Computed values

At the r²SCAN+rVV10 level, CsEuBrCl2 (P4/mbm, no. 127) shows an electrons per atom (filled shells, Cs 5p) of 6.0, a band centre from the valence band top (filled shells, Cs 5p) of -10.29 eV, an electrons per atom (filled shells, Eu 5d) of 1.0, a band centre from the valence band top (filled shells, Eu 5d) of -5.49 eV, an electrons per atom (filled shells, Eu 4f) of 7.0 and a band centre from the valence band top (filled shells, Eu 4f) of -0.14 eV.
At the r2SCAN level, Hf2Zr4C3S3 (C2/c, no. 15) shows an electrons per atom (filled shells, Hf 5d) of 2.9, an electrons per atom (filled shells, Zr 4d) of 2.9, a band centre from the Fermi level (filled shells, Zr 4d) of -3.72 eV, an electrons per atom (filled shells, C 2p) of 3.3, a band centre from the Fermi level (filled shells, C 2p) of -3.75 eV and an electrons per atom (filled shells, S 3p) of 4.6.